{"compound": "c-Si", "system": "interstitial vanadium atom, charge +2, spin 3/2, about Td symmetry, nucleus: Si with 4 Si at 2.35 to 2.36 Å, 6.09 Å from the atom with the most spin, mean of 24 alike", "method": "r2SCAN on HSE06 geometries", "remark": "the isotropic part lacks core polarization", "isotropic ²⁹Si hyperfine coupling a [MHz]": -0.92, "axial ²⁹Si hyperfine coupling b (A∥ = a + 2b) [MHz]": -0.17}
{"compound": "4H-SiC", "space_group": "P6_3mc", "system": "interstitial F atom adjacent to an interstitial F atom (F_i–F_i), 4H polytype, charge -1, spin 1/2, about Cs symmetry, nucleus: Si with 4 C at 1.85 to 1.89 Å, 4.41 Å from the atom with the most spin", "method": "r2SCAN on HSE06 geometries", "remark": "this charge is never the stable one; the isotropic part lacks core polarization", "isotropic ²⁹Si hyperfine coupling a [MHz]": -8.82, "axial ²⁹Si hyperfine coupling b (A∥ = a + 2b) [MHz]": -1.19}
{"compound": "alpha-quartz SiO2", "space_group": "P3_221", "system": "C-for-Si substitution adjacent to a C-for-Si substitution (C_Si–C_Si), charge +1, spin 1/2, about C1 symmetry, nucleus: Si with 4 O at 1.61 Å, 4.11 Å from the atom with the most spin", "method": "r2SCAN on HSE06 geometries", "remark": "the isotropic part lacks core polarization", "isotropic ²⁹Si hyperfine coupling a [MHz]": -2.11, "axial ²⁹Si hyperfine coupling b (A∥ = a + 2b) [MHz]": -0.50}